* C₆Na₂O₆Zr₉ (C2/m): r2SCAN mean atomic volume 13 Å³/atom
* Cu₁₇P₉Si (I-4m2): r2SCAN mean atomic volume 14 Å³/atom
* CdGeSr (Pnma): r2SCAN+rVV10 mean atomic volume 25 Å³/atom
* HgIn₂P₄Sn (P-42m): PBEsol mean atomic volume 25 Å³/atom